r²SCAN gives BaMo2P2 (space group I4/mmm) a formation energy per atom of -0.78 eV per atom.
r²SCAN gives trigonal KSiBO4 (space group P31c, #159) a formation energy per atom of -2.72 eV per atom.
r²SCAN gives trigonal Fe4Co5Ge3 (space group P3m1, #156) a formation energy per atom of -0.18 eV per atom.
r²SCAN predicts that cubic LaMn3Ti4O12 (space group Im-3, #204) has a formation energy per atom of -2.99 eV per atom.
r²SCAN predicts that YPd5Au2 (space group P4/mmm) has a formation energy per atom of -0.47 eV per atom.
HSE06 predicts that rhombohedral Sc2PtHgSn2 (space group R3m, #160) has a formation energy per atom of -0.85 eV per atom.
r²SCAN+rVV10 predicts that half-Heusler MgCuBi has a formation energy per atom of -0.14 eV per atom.
r²SCAN+rVV10 predicts that orthorhombic Bi2SeS2 (space group Pnma, #62) has a formation energy per atom of -0.44 eV per atom.
r²SCAN gives monoclinic LiBe4AlN4 (space group P2/c, #13) a formation energy per atom of -1.19 eV per atom.
r²SCAN0 predicts that elpasolite Rb2NaScF6 has a formation energy per atom of -3.67 eV per atom.
r²SCAN gives LiRh4SbAs2 (space group P4/mmm) a formation energy per atom of -0.53 eV per atom.
r²SCAN+rVV10 gives orthorhombic BaThO3 (space group Imma, #74) a formation energy per atom of -3.67 eV per atom.
r²SCAN predicts that orthorhombic SrNi5GeP2 (space group Cmcm, #63) has a formation energy per atom of -0.67 eV per atom.
r²SCAN gives orthorhombic LuNiSn (space group Pnma, #62) a formation energy per atom of -0.66 eV per atom.
r²SCAN+rVV10 predicts that BiIrSe2S (space group Pnma) has a formation energy per atom of -0.42 eV per atom.
r²SCAN predicts that RaCdTl (space group P63/mmc) has a formation energy per atom of -0.36 eV per atom.
PBE predicts that rhombohedral NdMg3 (space group R-3m, #166) (ISPIN = 1) has a formation energy per atom of -0.09 eV per atom.
r²SCAN+rVV10 gives trigonal W3Mo2Se6Cl6 (space group P31m, #157) a formation energy per atom of -0.91 eV per atom.
r²SCAN+rVV10 predicts that NaCoSeCl (space group P4/nmm) has a formation energy per atom of -1.11 eV per atom.
r²SCAN+U predicts that monoclinic CuCoMnF6 (space group C2, #5) has a formation energy per atom of -2.33 eV per atom.
PBE predicts that monoclinic V(SO4)(OH) (space group C2/c, #15) has a formation energy per atom of -1.55 eV per atom.
r²SCAN predicts that rhombohedral La2Pd2Cu15 (space group R-3m, #166) has a formation energy per atom of -0.17 eV per atom.
r²SCAN gives tetragonal Na2SrRu12O24 (space group I4/m, #87) a formation energy per atom of -1.30 eV per atom.
PBE gives KAgTe (space group I41/amd) a formation energy per atom of -0.58 eV per atom.